Computed values

dimagnesium tricarbide (C2/m), (100)-oriented surface, 18.6-Å-thick slab; r²SCAN+D3(BJ); calculated smallest direct gap: 1.514 eV
Zr2Ni2Sb (P4/mbm), (101) surface, 9.6 Å film; GGA-PBEsol; work function: 3.56 eV
Ga2MgSc4Zn (P4/mmm); r²SCAN; calculated band gap: 0.00 eV
Ag3LaPt2 (P6/mmm); optB86b-vdW; density of states within about 0.4 eV of the Fermi level: 0.349 states/eV per atom